Simulation summary

With r²SCAN, we obtain for W4GaC2As [P-6m2] a volume of 13.4 Å³/atom. With HISS, we obtain for BaLa2O2 [I4/mmm] a computed Eg of 0.00 eV. Calculations on C3Ge4Si3Sn2 [Cm] with HSE yield a density of states within about 0.4 eV of the Fermi energy of 0.081 states/eV per atom and a mixing enthalpy with respect to P3m1 Ge2SiC and P3m1 Sn2SiC of 11.56 meV/atom. With GGA-PBEsol, we obtain for CuSiY [P-6m2] a heat of formation of -0.70 eV per atom.